optB88-vdW on rev-vdW-DF2 geometries predicts that an ordered monolayer of the alkyne C10H18 (R-C≡CH → RCC* + ½ H2, R = octyl) on bare Co(0001) (4.76 molecules per nm², 1 per cell) (remark: not checked against measurements; uncertain by about 0.2 μB) has a ΔM_spin of the FM slab upon adsorption of -1.6 μB per molecule.